| crystal | space group | case | theory | remark | specific surface energy [J/m²] |
|---|---|---|---|---|---|
| (110)-oriented orthorhombic IrNiSi₂ surface | Pmm2, No. 25 | 4.5 Å film | DFT (PBEsol) | - | 1.41 |
| (112̄0)-oriented hexagonal Na₆SiTe surface | P6̄m2, No. 187 | 5.3 Å film | DFT-LDA | doubtful: it includes the strain energy of another functional's geometry | 0.26 |
| (100)-oriented monoclinic K₄NaCl₅ surface | C2/m, No. 12 | 6.4 Å film | PET-OMat-S+D3(BJ) (machine-learned potential) | - | 0.56 |
| Ga5P2As3 | R3m | (11-20) surface, 6.0 Å film | DFT (PBE) | - | 0.65 |